Simulation summary

Calculations on an ordered monolayer of the sulfonic acid C10H5F17O3S (R-SO3H → RSO3* + ½ H2, R = 1H,1H,2H,2H-perfluorodecyl) on adsorbate-free Ta(110) surface (molecular coverage 3.26 nm⁻², 1 per periodic cell) with optB88-vdW on rev-vdW-DF2 geometries (remark: not checked against measurements; noisy by about 0.05 eV) yield a work function of the uncoated surface of 4.98 eV. Calculations on an ordered monolayer of the carboxylic acid C7H6O2 (R-COOH → RCOO* + ½ H2, R = phenyl) on bare Cu(110) (3.19 molecules per nm², 2 per cell) with r2SCAN+rVV10 on rev-vdW-DF2 geometries (remark: not checked against measurements) yield a work function of the uncoated surface of 4.56 eV.